First-principles data

CaPd2P2 [I4/mmm] by r2SCAN meta-GGA => Bader volume averaged over Ca sites 12.8 Å³, Bader volume averaged over Pd sites 17.6 Å³, Bader volume averaged over P sites 17.6 Å³
Zr4CS [C2/m] by r2SCAN meta-GGA => Bader volume averaged over Zr sites 19.4 Å³, Bader volume averaged over C sites 15.2 Å³, Bader volume averaged over S sites 20.7 Å³
C18H12BrN5O [P-1] by r²SCAN+rVV10 => Bader volume averaged over C sites 9.8 Å³, Bader volume averaged over H sites 6.2 Å³, Bader volume averaged over O sites 17.2 Å³, Bader volume averaged over N sites 14.8 Å³, Bader volume averaged over Br sites 35.7 Å³
Ti2MoRh9 [P4/mmm] by r2SCAN meta-GGA => Bader volume averaged over Ti sites 8.9 Å³, Bader volume averaged over Mo sites 12.3 Å³, Bader volume averaged over Rh sites 15.3 Å³
LaPd2Zn5 [Immm] by r2SCAN meta-GGA => Bader volume averaged over La sites 22.5 Å³, Bader volume averaged over Pd sites 20.9 Å³, Bader volume averaged over Zn sites 15.7 Å³
Li2Tl2GeTe4 [Fmm2] by r²SCAN+rVV10 => Bader volume averaged over Li sites 3.9 Å³, Bader volume averaged over Tl sites 30.1 Å³, Bader volume averaged over Ge sites 19.5 Å³, Bader volume averaged over Te sites 43.4 Å³
MgHfPdAg [F-43m] by r2SCAN meta-GGA => Bader volume averaged over Mg sites 5.8 Å³, Bader volume averaged over Hf sites 14.9 Å³, Bader volume averaged over Pd sites 26.2 Å³, Bader volume averaged over Ag sites 24.2 Å³
MgScAlO4 [Imma] by r2SCAN meta-GGA => Bader volume averaged over Mg sites 4.5 Å³, Bader volume averaged over Sc sites 7.9 Å³, Bader volume averaged over Al sites 3.8 Å³, Bader volume averaged over O sites 14.3 Å³